Computed values

| Crystal | Symmetry | System | Functional | Remark | Result | observed |
|---|---|---|---|---|---|---|
| GeHf3O8 | Cmmm | - | DFT (PBEsol) | - | calculated band gap Eg 2.44 eV | - |
| barium strontium titanium oxide Ba2SrTi3O9 | P4/mmm | - | revPBE | - | calculated band gap Eg 1.76 eV | - |
| lead hafnium niobium oxide Pb2HfNbO6 | P4mm | - | SevenNet-l3i5 (machine-learned potential) | - | lowest optical-branch frequency at the BZ center (negative for an imaginary mode) -62.29 1/cm | - |
| Mg3Hg | Pm-3m | - | r2SCAN meta-GGA | - | DOS near EF (about ±0.2 eV) 0.343 states/eV per atom | - |
| hafnium tantalum tungsten silicide HfTaW2Si4 | Pmmm | - | PET-MAD-S 1.6 (machine-learned potential) | - | average volume per atom 15.5 Å^3/atom | - |
| NaBaZrTaO6 | F-43m | - | r2SCAN meta-GGA | doubtful | harmonic mean of the directional hole effective masses 1.453 m_e | - |
| BaHgPbSe3 | P-6 | at 2 GPa | PBE+rVV10L | - | average volume per atom 31.4 Å^3/atom | - |
| Zr2Cd intermetallic | I4/mmm | - | TPSS | - | enthalpy of formation -0.13 eV atom⁻¹ | - |
| GaBP2 | R3m | - | PET-MAD-S 1.6 (machine-learned potential) | - | enthalpy of formation -0.27 eV atom⁻¹ | - |
| H4MnO2BrCl | Cm | - | PBE+U | - | magnetic moment 0.56 μB/atom | - |
| wurtzite H4NF | - | - | PBE0 | - | calculated band gap Eg 8.65 eV | - |
| LiBiO3 | R-3 | - | MACE-MPA-0 (machine-learned potential) | - | enthalpy of formation -1.34 eV atom⁻¹ | - |
| CsCl-type AuCd | - | - | DFT (PBEsol) | - | DOS near EF (about ±0.2 eV) 0.248 states/eV per atom; mean magnitude of the group velocity on the Fermi surface 15.30 10⁵ m/s | - |
| B2 cesium bromide | - | - | PBE+D4+SOC | doubtful: it includes the strain energy of another functional's geometry | energy relative to the rock-salt phase 10.96 meV per atom | - |
| MoPtNi | Imm2 | - | DFT-LDA | - | DOS near EF (about ±0.2 eV) 0.650 states/eV per atom; mean magnitude of the group velocity on the Fermi surface 4.342 10⁵ m/s; GH 131.9 GPa; E_VRH 346.2 GPa; νH 0.312; polycrystalline P-wave velocity 5.744 km s⁻¹ | - |
| platinum dibismuthide (PtBi2) | P-3m1 | - | r2SCAN meta-GGA | - | enthalpy of formation -0.22 eV atom⁻¹ | - |
| lead titanium niobium selenide Pb2TiNbSe6 | P-3m1 | - | r2SCAN meta-GGA | doubtful: it includes the strain energy of another functional's geometry | enthalpy of formation -0.72 eV atom⁻¹ | - |
| niobium nitride (NbN) | I4_1md | - | DFT-LDA | - | enthalpy of formation -1.55 eV atom⁻¹ | NbN (phase not stated): formation enthalpy = -246.7 kJ/mol (298 K) |
| InAl2P3 | Pmm2 | +3% uniaxial strain along [010], other dimensions held | HSE06@PBE | - | calculated Eg^dir 2.102 eV | - |
| PbSnSSe | Pmm2 | under +1.5% shear between [010] and [100] | DFT (PBEsol) | - | E_strained − E_unstrained 0.292 meV per atom; shearing stress 0.247 GPa | - |
| AuAgPb2 intermetallic | Fm-3m | - | MACE-MPA-0 (machine-learned potential) | - | bulk modulus B 51 GPa | - |
| tin silicide SnSi2 | I-4m2 | - | GFN1-xTB (tight binding) | without LO-TO splitting | highest optical phonon frequency at Γ 442 1/cm | - |
| ordered WSe0.5Te1.5 | P3m1 | pressurized to 3 GPa | PBE+D3(BJ) | without LO-TO splitting | highest optical phonon frequency at Γ 280 1/cm | - |
| RuCoCdAl | P4mm | - | TPSS | doubtful: it includes the strain energy of another functional's geometry | enthalpy of formation -0.06 eV atom⁻¹ | - |
| tantalum tungsten vanadium carbide Ta4WVC6 | P3m1 | - | DFT (PBEsol) | doubtful: it includes the strain energy of another functional's geometry | enthalpy of formation -0.48 eV atom⁻¹ | - |
| GaBNP | P3m1 | - | DFT-LDA | - | calculated Eg^dir 0.463 eV | - |
| GeSnSi4N8 | P1 | uniaxially strained by -2.4% along [100] | GFN1-xTB (tight binding) | - | average volume per atom 11.0 Å^3/atom | - |
| wolframite-type nickel tungstate | - | uniaxially strained by +1.5% along [001] | PET-OMat-S (machine-learned potential) | - | E_strained − E_unstrained 1.815 meV per atom; longitudinal stress in uniaxial tension (+) or compression (−) 3.430 GPa | - |
| Fe2NiCu intermetallic | Cm | - | PET-OMat-S (machine-learned potential) | - | GH 47.17 GPa; E_VRH 127.5 GPa; νH 0.351; polycrystalline P-wave velocity 4.929 km s⁻¹; transverse wave speed cT in a polycrystalline solid 2.363 km s⁻¹; Debye temperature derived from elastic moduli 350.5 K | - |
| magnesium cadmium tin oxide MgCdSn2O6 | R3 | biaxially strained by +2% in the (0001) plane | DFT (PBEsol) | - | strain along the (0001) plane normal -1.734 % | - |
| WNb3Mo2C3 | P3m1 | - | DFT (PBE) | - | average volume per atom 13.3 Å^3/atom | - |
| lithium lanthanum titanium oxide LiLaTi2O6 | I-42m | pressurized to 3 GPa | r2SCAN meta-GGA | - | volume change -1.671 % | - |